Computed values

methylated amorphous SiO2 (a model of SiOCH), with 2.8 Si-CH3 and 1.4 OH per nm², imidazole adsorbed, 1.45 nm² cell / transition-state theory on rev-vdW-DF2//r2SCAN+rVV10 (remark: not checked against measurements; one patch of a glass that a learned potential made; the slab may have a lower form) / Arrhenius activation energy of molecular desorption (250 °C): 0.94 eV / log10 of the rate constant of molecular desorption in s⁻¹ (150 °C): 6.3 / log10 of the rate constant of molecular desorption in s⁻¹ (250 °C): 8.4 / log10 of the rate constant of molecular desorption in s⁻¹ (350 °C): 9.9 / log10 of the rate constant of molecular desorption in s⁻¹ (450 °C): 10.9